DFT results

Within LAK on r²SCAN geometries, an O atom (neighbours Ga at 1.89 Å (which has 4 O), Zn at 1.98 Å (4 O), Zn at 2.15 Å (5 O); H at 2.23 Å; 2.23 Å from the defect) with the most spin in its sphere at interstitial H (charge 0; as H on metal; nearest metals Zn at 1.7 Å, Ga at 2.2 Å, Zn at 2.8 Å, Ga at 2.8 Å and Ga at 3.0 Å) in amorphous InGaZnO4 (remark: a learned potential made the glass; this form is never the stable one in HSE06) is found to have an atomic s spin population ρs in the PAW sphere of 0.008 electrons and a l = 1 projected spin population in the atom's PAW augmentation sphere of 0.245 electrons.